| Formula | Symmetry | System | Method | Calculated E$_{gap}$ [eV] |
|---|---|---|---|---|
| Y$_{2}$ScPt$_{6}$Pd$_{3}$ | C2/m | +1.5% (010) biaxial strain | r2SCAN | 0.00 |